Calculated properties

According to DD-PBE0, fluorine incorporated in place of oxygen in the amorphous InGaZnO4 network (O site originally coordinated by Ga (1.82 Å) and two In (2.10 and 2.11 Å)) (remark: a learned potential made the glass; not checked against measurements; one site in one model) has a Fermi level, counted upwards from the conduction band minimum, at which the ion takes two electrons and parts into a neutral O vacancy and a distant ion (charge +1) of 0.19 eV.